Calculated properties

r2SCAN gives O interstitial in amorphous In-Ga-Zn-O (In:Ga:Zn = 2:3:1) (site that at defect charge 0 hosts a peroxo group, with two O–In bonds of 2.11 and 2.17 Å from one O and two of 2.12 and 2.12 Å from the other) (remark: a learned potential made the glass; not checked against measurements, and a related check on crystals missed; a single hole may be bound too weakly; one site in one model; a lower form of another sort isn't counted) a (−1/0) acceptor level below the conduction band of 0.95 eV, a (−2/−1) double acceptor level below the conduction band of 1.33 eV, a (−1/0) acceptor level above the valence band of 0.45 eV and a (−2/−1) double acceptor level above the valence band of 0.06 eV.
HSE06 gives N_O in amorphous In-Ga-Zn-O (In:Ga:Zn = 1:4:1) (on O site, pre-defect bond distances to Ga/Zn/In = 1.82/1.96/2.08 Å) (remark: a learned potential made the glass; not checked against measurements, and a related check on crystals missed; the RPA puts such levels lower in energy; one site in one model) a (−1/+1) transition level below the conduction band of 1.00 eV.
DD-PBE0 gives oxygen interstitial in melt-quenched amorphous InGaZnO4 (270 K/ps) (at a site where it rests at charge 0 as a peroxide ion, with O bonded to Ga at 2.10 Å, In at 2.19 Å, Ga at 2.28 Å, and O bonded to In at 2.22 Å, In at 2.24 Å) (remark: a learned potential made the glass; not checked against measurements, and a related check on crystals missed; one site in one model; includes a lasting rearrangement of the glass) a (−2/0) transition level below the conduction band of 1.57 eV and a (−2/0) transition level above the valence band of 2.01 eV.
HISS predicts that interstitial O in amorphous In-Zn oxide (In:Zn = 1:3) (at a site where it rests at charge 0 as a peroxide ion, with O bonded to Zn at 1.94 Å, Zn at 2.08 Å, Zn at 2.15 Å, and O bonded to Zn at 1.99 Å, Zn at 2.14 Å, Zn at 2.29 Å) (remark: a learned potential made the glass; not checked against measurements, and a related check on crystals missed; a single hole may be bound too weakly; one site in one model; includes a lasting rearrangement of the glass; a lower form of another sort isn't counted) has a (−1/0) acceptor level below the conduction band of -0.02 eV, a (−2/−1) double acceptor level below the conduction band of 1.83 eV, a (−1/0) acceptor level above the valence band of 2.99 eV and a (−2/−1) double acceptor level above the valence band of 1.14 eV.
HSE06 (relaxed in HSE06) gives F_O in amorphous In-Ga-Zn-O (In:Ga:Zn = 2:1:3) (O site with Ga–O = 1.87 Å and Zn–O = 1.97, 2.02, 2.20 Å before defect formation) (remark: a learned potential made the glass; not checked against measurements; one site in one model; includes a lasting rearrangement of the glass) a (−1/+1) transition level below the conduction band of -0.71 eV.
r2SCAN predicts that interstitial H in amorphous In-Ga-Zn oxide (In:Ga:Zn = 4:2:3) (168-atom sample no. 2) (remark: a learned potential made the glass; not checked against measurements; the RPA puts such levels lower in energy) has a thermodynamic transition level (+1/-1) below EC (most favorable site per charge state, only hydride configurations at q = -1) of -1.09 eV.
HSE06 gives V_O containing one H in amorphous In_2Ga_1Zn_2O_x (averaged over sites) (remark: a learned potential made the glass; not checked against measurements; the RPA puts such levels lower in energy; leaves out sites that trap nothing, so probably too deep for the whole film; some of its traps are shallow in r2SCAN, and may ionise in a larger cell) a (−1/+1) transition level below the conduction band of -0.81 eV and a depth of the ε(+1/-1) transition level below the CBM, after any downhill hop at each charge of -0.96 eV.
DD-PBE0 predicts that amorphous indium gallium oxide (1:5 In:Ga) with one O replaced by F (O site, d(Ga–O) = 1.85, 1.85, 1.89 Å in the defect-free cell) (remark: a learned potential made the glass; not checked against measurements; one site in one model; the ion has left its site, so it's more like an interstitial near a neutral vacancy) has a (−1/+1) transition level below the conduction band of 0.12 eV.